gallium arsenide, N$_{\mathrm{As}}$–Si$_{\mathrm{As}}$ pair, charge -1, Cs symmetry, local vibrational mode: the highest of 6 by RPBE at r2SCAN's lattice -> vibrational wavenumber in the harmonic approximation using a cell with 64 sites and a single k point 463 cm^-1
a-SiO$_2$ (4.1 OH/nm²), band of the rock of CH3 bonded to N (mixed with the rock of CH3 bonded to C; the higher in wavenumber of 2 such; 2 modes per cell) at the reacting site before the step O-H* + (O)2Hf(NEtMe)2* → (O)3Hf(NEtMe)* + HNEtMe (earlier: Hf(NEtMe)4 binds at O-H and loses NEtMe as HNEtMe, then the grafted group loses NEtMe as HNEtMe to another O-H), cell area 1.5 nm² by rev-vdW-DF2 (remark: such values missed their lab check in r2SCAN+rVV10; one small patch, and a learned potential made the glass) -> ω$_{harm}$ (intensity-weighted mean) 1199 cm^-1
Cu2O (Pn-3m), Cl on O's site next to interstitial H, charge 0, C1 symmetry, local vibrational mode: the 2nd highest of 3 by r²SCAN (remark: the structure may be metastable in r2SCAN; may depend on the cell's size and k-points) -> vibrational frequency in the harmonic approximation 1378 cm^-1, harmonic LVM frequency ω after D-for-H substitution at the defect 982 cm^-1
alpha-alumina, C$_{\mathrm{O}}$–N$_{\mathrm{O}}$ pair, charge +2, C1 symmetry, local vibrational mode: the highest of 2, shared by the defect's C and N by HSE06 at r2SCAN's lattice (remark: its lab check passed, but had no case like this) -> vibrational frequency in the harmonic approximation 1150 cm^-1
C-type scandium oxide, N$_{\mathrm{O}}$–N$_{\mathrm{O}}$ pair, charge +1, C2 symmetry, local vibrational mode: the only one, mainly a stretch of N-N by r²SCAN (remark: its lab check passed, but had no case like this) -> vibrational frequency in the harmonic approximation 1108 cm^-1, ω$_{harm}$ (¹⁴N → ¹⁵N at both defect N sites) 1071 cm^-1
uncovered (0001) face of ruthenium, band of the skeletal bend at CH bonded to two C and two Ru (mixed with the skeletal bend at CH bonded to two C and Ru; Ru-C stretch of CH bonded to two C and Ru; one mode per cell) at the reacting site after the step RuCp2 → Ru(C5H5)* + C5H5*, cell area 1.0 nm² by r2SCAN+rVV10 (remark: such values missed their lab check in r2SCAN+rVV10; the product may have lower forms) -> vibrational frequency in the harmonic approximation 603 cm^-1
indium phosphide, Be$_{\mathrm{In}}$–Sn$_{\mathrm{In}}$ pair, charge 0, Cs symmetry, local vibrational mode: the 3rd highest of 6 by PBEsol at r2SCAN's lattice -> vibrational wavenumber in the harmonic approximation using a cell with 64 sites and a single k point 416 cm^-1
(10-10) face of beta-Si$_3$N$_4$ carrying 4.5 NH$_2$ sites and 4.5 NH sites per nm², gain peak (mostly the N-H stretch of weakly hydrogen-bonded NH bonded to two Si; the highest in wavenumber of 3 such) in the infrared difference spectrum (after less before, reacting groups only, field normal to the surface, 20 cm-1 line width) of the step N-H* + HfCl4 → N-HfCl3* + HCl, cell area 1.3 nm² by r2SCAN+rVV10 (remark: such values missed their lab check in r2SCAN+rVV10; the product may have lower forms) -> vibrational frequency in the harmonic approximation 3512 cm^-1
gallium antimonide, Ga$_{\mathrm{Sb}}$–H$_{\mathrm{i}}$ pair, charge -1, Cs but nearly C3v symmetry, local vibrational mode: the highest of 5, an asymmetric Ga-H-Ga stretch by r²SCAN (remark: rough, as the stretch pulls hard on its neighbours) -> vibrational frequency in the harmonic approximation 1981 cm^-1, vibrational wavenumber in the harmonic approximation using a cell with 64 sites and a single k point 1943 cm^-1, harmonic LVM frequency ω after D-for-H substitution at the defect 1405 cm^-1
uncovered (111) face of iridium, band of the bend of IrH bonded to 9 Ir (the higher in wavenumber of 2 such; one mode per cell) at the reacting site after the step Pt(MeCp)Me3 → C9H15Pt* + H* (Pt(MeCp)Me3 dissociates at a C-H bond of the ring's methyl), cell area 1.0 nm² by rev-vdW-DF2 (remark: such values missed their lab check in r2SCAN+rVV10; the product may have lower forms) -> vibrational frequency in the harmonic approximation 469 cm^-1
AlN(10-10), with one NH2 on each top Al and one H on each top N, band of the torsion of CH3 bonded to N (mixed with the skeletal bend at Hf bonded to five N; rock of CH3 bonded to N; one mode per cell) at the reacting site after the step N-H* + Hf(NMe2)4 → N-Hf(NMe2)3* + HNMe2, 0.9 nm² cell by rev-vdW-DF2 (remark: the product may have lower forms; less sure, as it couples to atoms that were held) -> vibrational frequency in the harmonic approximation 301 cm^-1
cubic boron arsenide (F-43m), C$_{\mathrm{As}}$, charge -1, Td symmetry, local vibrational mode: the 3rd highest of 4, mostly of atoms other than the defect's C, degenerate, in a phonon gap by RPBE at r2SCAN's lattice (remark: its lab check passed, but had no case like this) -> vibrational wavenumber in the harmonic approximation using a cell with 64 sites and a single k point 569 cm^-1
diamond (carbon), C$_{\mathrm{i}}$–C$_{\mathrm{i}}$ pair, charge -1, C1 symmetry, local vibrational mode: the 6th highest of 9 found about its light atoms by r²SCAN -> vibrational frequency in the harmonic approximation 1459 cm^-1, harmonic wavenumber for ¹²C → ¹³C isotopic substitution at both C sites of the defect 1456 cm^-1
uncovered (110) face of molybdenum, band of the Si-H stretch of SiH bonded to four Mo (one mode per cell) at the reacting site before the step SiH2* → SiH* + H* (earlier: SiH4 dissociates at its bond to H, then the fragment gives H to the face), cell area 1.1 nm² by r2SCAN+rVV10 (remark: such values missed their lab check in r2SCAN+rVV10) -> vibrational frequency in the harmonic approximation 2182 cm^-1, Morse-estimated fundamental ν$_{01}$ 2102 cm^-1, vibrational wavenumber in the harmonic approximation with hydrogen exchanged for deuterium 1571 cm^-1
bare W(110), band of the antisymmetric N-C stretch of CH3 bonded to N (mixed with the rock of CH3 bonded to N; the lower in wavenumber of 2 such; one mode per cell) at the reacting site after the step SiMe3(NMe2) → SiMe3* + NMe2*, 1.1 nm² cell by r2SCAN+rVV10 (remark: such values missed their lab check in r2SCAN+rVV10; the product may have lower forms) -> vibrational frequency in the harmonic approximation 1015 cm^-1, vibrational wavenumber in the harmonic approximation with hydrogen exchanged for deuterium 794 cm^-1
aluminum arsenide, O$_{\mathrm{As}}$–H$_{\mathrm{i}}$ pair, charge +2, Cs symmetry, local vibrational mode: the highest of 7, mainly a stretch of O-H by PBEsol at r2SCAN's lattice -> vibrational wavenumber in the harmonic approximation using a cell with 64 sites and a single k point 3320 cm^-1
Si(100)-(2×1), with one H on each dimer atom, band of the skeletal bend at CH bonded to two C and Hf (mixed with the bend of CH bonded to two C and Hf; the highest in wavenumber of 3 such; 2 modes per cell) at the reacting site after the step Si-H* + Hf(MeCp)2Me(OMe) → Si-Hf(MeCp)2(OMe)* + CH4, 1.2 nm² cell by rev-vdW-DF2 (remark: the product may have lower forms) -> ω$_{harm}$ (intensity-weighted mean) 837 cm^-1
p(2×2) buckled-dimer reconstruction of clean Ge(100), band of the skeletal bend at N bonded to two C, Ge and Hf (mixed with the Ge-N stretch of N bonded to two C, Ge and Hf; skeletal bend at Hf bonded to two Ge and three N; the 2nd highest in wavenumber of 3 such; 3 modes per cell) at the reacting site after the step Hf(NEtMe)4 → Hf(NEtMe)3* + NEtMe*, cell area 1.3 nm² by r2SCAN+rVV10 (remark: the product may have lower forms) -> ω$_{harm}$ (intensity-weighted mean) 472 cm^-1, vibrational wavenumber in the harmonic approximation with hydrogen exchanged for deuterium 426 cm^-1
Si$_{0.5}$Ge$_{0.5}$(100) decorated with OH on each dimer's Si atom and H on its Ge atom, zigzag along the row, band of the C-H stretch of CH3 bonded to N (one mode per cell) at the reacting site after the step O-H* + Hf(NMe2)4 → O-Hf(NMe2)3* + HNMe2, cell area 1.2 nm² by rev-vdW-DF2 (remark: one random arrangement of the alloy; the product may have lower forms) -> vibrational frequency in the harmonic approximation 2896 cm^-1
a-HfO$_2$ (6.7 OH/nm²), band of the bend of OH bonded to two Hf (the highest in wavenumber of 3 such; one mode per cell) at the reacting site before the step O-H* + SiMe3(NMe2) → O-SiMe3* + HNMe2, cell area 1.2 nm² by rev-vdW-DF2 (remark: such values missed their lab check in r2SCAN+rVV10; one small patch, and a learned potential made the glass) -> vibrational frequency in the harmonic approximation 929 cm^-1
wurtzite GaN (P63mc), S on N's site next to a vacancy of Ga, charge -2, Cs symmetry, local vibrational mode: the 4th highest of 4, in a phonon gap by r²SCAN (remark: its lab check passed, but had no case like this) -> vibrational frequency in the harmonic approximation 364 cm^-1, ω$_{harm}$ (³²S → ³⁴S at the defect S atom) 359 cm^-1
3C-SiC (F-43m), Al on Si's site next to B on Si's site, 3C polytype, charge -1, Cs symmetry, local vibrational mode: the highest of 2, mainly a stretch of C-B, in a phonon gap by RPBE at r2SCAN's lattice (remark: its lab check passed, but had no case like this) -> vibrational frequency in the harmonic approximation 708 cm^-1
amorphous InGaZnO4 with 6.9 OH per nm², band of the O-H stretch of hydrogen-bonded OH bonded to Ga and In (one mode per cell) at the reacting site before the step O-H* + O-SiH2(NHtBu)* → (O)2SiH2* + tBuNH2 (earlier: SiH2(NHtBu)2 binds at O-H and loses NHtBu as tBuNH2), 1.2 nm² cell by r2SCAN+rVV10 (remark: such values missed their lab check in r2SCAN+rVV10; one small patch, and a learned potential made the glass) -> vibrational frequency in the harmonic approximation 3205 cm^-1, vibrational wavenumber in the harmonic approximation with hydrogen exchanged for deuterium 2339 cm^-1
HZO (Pc), N$_{\mathrm{O}}$–Y$_{\mathrm{Hf}}$ pair, polar orthorhombic phase, Hf and Zr in alternate (001) planes, charge 0, at a 3-fold site of O, C1 symmetry, local vibrational mode: the only one, an asymmetric O-N-Zr stretch by r²SCAN (remark: its lab check passed, but had no case like this; may lie within the host's longitudinal optical band) -> vibrational frequency in the harmonic approximation 823 cm^-1, harmonic vibrational frequency with the defect's ¹⁴N replaced by ¹⁵N 808 cm^-1, harmonic frequency ω with an O atom 1.53 Å away from the defect's N labeled as ¹⁸O instead of ¹⁶O 810 cm^-1